DFT results

RuCrP (Pnma) / LDA (VWN) / computed band gap: 0.2 eV